Formula & Space group & Method & Remark & Heat of formation [eV per atom] & experimental value \\
\hline
B$_{5}$N$_{2}$SbPAs & Cm & HSE06 & - & 0.07 & - \\
RhNiIn2 & Fm-3m & WC & - & -0.26 & - \\
YCuRh$_{2}$C & P4/mmm & PBEsol & - & -0.24 & - \\
TaVGe2Si2 & Amm2 & HSE06 & doubtful: it includes the strain energy of another functional's geometry & -0.25 & - \\
Ga$_{4}$AlAs$_{5}$ & I$\bar{4}$ & HSE06 & - & -0.50 & - \\
Hf$_{2}$MnRh & P4/mmm & LDA & doubtful: it includes the strain energy of another functional's geometry & -0.58 & - \\
MoSiGe & P3$_{2}$12 & HSE06 & - & -0.29 & - \\
CsZn2BO3Cl2 & R32 & MS1 & - & -1.90 & - \\
PdPt7In4 & P-1 & vdW-DF-cx & doubtful: it includes the strain energy of another functional's geometry & -0.41 & - \\
V$_{2}$PtGa & P4/mmm & MS-PBEl & - & -0.52 & - \\
HfZrTi$_{8}$Mn$_{2}$ & P$\bar{1}$ & r2SCAN+rVV10 & - & -0.03 & - \\
PtAg5 & P4/mmm & PBEsol & - & 0.01 & - \\
Pt2BrCl5I2 & Cm & HSE06+D3(BJ) & doubtful & -0.56 & - \\
Hf$_{2}$PtSe$_{3}$STe$_{2}$ & Cm & r2SCAN+D3(BJ) & - & -1.00 & - \\
ZrTaSnSe$_{6}$ & P3m1 & SCAN+rVV10 & - & -0.85 & - \\
Be$_{3}$Zn$_{2}$O$_{5}$ & R3m & r2SCAN & - & -2.28 & - \\
Al$_{2}$Y & I4/mmm & revTPSS & - & -0.27 & Al2Y (Fd-3m): formation enthalpy = -151 kJ/mol (298 K) \\
Pt3CdO6 & Cmmm & PBEsol & - & -0.75 & - \\
W$_{2}$Cu & P$\bar{3}$m1 & PBEsol & - & 0.32 & - \\
Hf2Co & I4/mcm & PBEsol & - & -0.31 & - \\
W$_{4}$C$_{3}$ & Cmmm & PBEsol & - & 0.01 & - \\
Ti$_{4}$CdC$_{2}$P & P$\bar{6}$m2 & OFR2 & - & -0.88 & - \\
ordered Cd$_{0.2}$Hg$_{0.8}$S$_{0.2}$Se$_{0.2}$Te$_{0.6}$ & Cm & r2SCAN & - & -0.30 & - \\
SrLaRu$_{2}$Ge$_{2}$ & P4mm & MS0 & - & -0.61 & - \\